Simulation summary

Compound	Space group	Case	Theory	Result
BC8 germanium	-	+3% biaxial strain in the (110) plane, other dimensions held	GGA-PBE	N(E) within ~0.2 eV of E_F 0.220 states/eV per atom; energy relative to the unstrained structure 15.90 meV/atom; direction-averaged in-plane stress σ_ip (positive for tension) 3.525 GPa
CaCuP	P6₃/mmc, hexagonal	+1.5% uniaxial strain along [0001]	LDA	N(E) within ~0.2 eV of E_F 0.175 states/eV per atom